DFT results

formula	symmetry	functional	calculated direct gap Eg,dir [eV]
GeSi5	I-4m2	PBE0@PBE	1.740